Calculated properties

- TaN (space group P-6m2), brittle cleavage along a (10-10) sheet of Al solutes occupying Ta lattice sites, WC-type structure, 2.95 Al per nm² or 1 per 4 primitive cells of the plane, neutral cell, cut between atomic planes 1.70 Å apart, with N outermost on one side and Ta on the other: r2SCAN+rVV10 on r2SCAN geometries (remark: not checked against measurements; r2SCAN probably overstates the clean faces' magnetism) change in work of separation per Al solute atom vs. the undoped crystal, without surface relaxation -3.16 eV, σ_max of the rigid traction–separation curve (estimated at the r²SCAN peak position) 51.6 GPa, relative change in maximum cleavage stress with respect to the pristine crystal, estimated at the separation where the r²SCAN traction peaks -20.6 %
- Ru (space group P6_3/mmc), brittle cleavage along a (0001) sheet of Al solutes occupying Ru lattice sites, 5.26 Al per nm² or 1 per 3 primitive cells of the plane, neutral cell, cut between atomic planes 2.13 Å apart: PBEsol on rescaled r2SCAN geometries (remark: not checked against measurements) change in work of separation per Al solute atom vs. the undoped crystal, without surface relaxation -1.17 eV, σ_max of the rigid traction–separation curve (estimated at the r²SCAN peak position) 37.2 GPa, relative change in maximum cleavage stress with respect to the pristine crystal, estimated at the separation where the r²SCAN traction peaks -11.7 %